First-principles data

Calculations on Hf diffusion along the Σ11 (113)[1-10] symmetric tilt grain boundary in fcc Rh with RPBE (remark: the same calculation in r2SCAN missed its lab check) yield a segregation energy relative to the most stable site in bulk Rh (negative = favourable) of -0.22 eV.